Simulation summary

compound; symmetry; system; theory; remark; Fermi-contact hyperfine coupling a for silicon-29 [MHz]; A_dip(²⁹Si) (A∥ = A_iso + 2A_dip) [MHz]
diamond cubic silicon; #227; S–Sb complex (S_{Si}–Sb_{Si}), charge 0, spin 1/2, about C3v symmetry, nucleus: Si with 4 Si at 2.34 to 2.36 Å, 5.83 Å from the atom with the most spin, mean of 3 alike; DD-PBE0 on HSE06 geometries; "the cell is far too small for this state; the isotropic part lacks core polarization"; -19.8; -0.39
4H-SiC; P63mc; Sc on Si's site next to vanadium (V, which isn't a vacancy) on Si's site, 4H polytype, charge -1, spin 1/2, on the quasi-cubic site of Si and the quasi-cubic site of Si, about C1 symmetry, nucleus: Si with 4 C at 1.83 to 1.90 Å, 3.15 Å from the atom with the most spin; DD-PBE0 on HSE06 geometries; the isotropic part lacks core polarization; -27.9; -1.38
beta-silicon nitride; -; Re on the Si site, charge 0, spin 1/2, about Cs symmetry, nucleus: Si with 4 N at 1.71 to 1.75 Å, 2.98 Å from the atom with the most spin, mean of 2 alike; DD-PBE0 on HSE06 geometries; the isotropic part lacks core polarization; -1.54; -0.97
zinc-blende Si0.5Ge0.5; -; Co on the Si site, an ordered alloy, charge -1, spin 1, about Cs symmetry, nucleus: Si with 4 Ge at 2.39 to 2.41 Å, 3.96 Å from the atom with the most spin; HSE06 hybrid DFT; the isotropic part lacks core polarization; -8.64; -0.84
alpha-quartz SiO2; P3221; Tc on Si's site, charge 0, spin 1/2, about C2 symmetry, nucleus: Si with 4 O at 1.60 to 1.62 Å, 3.16 Å from the atom with the most spin, mean of 2 alike; PBEsol on HSE06 geometries; "the ground state is unsure; the isotropic part lacks core polarization"; -2.93; -0.81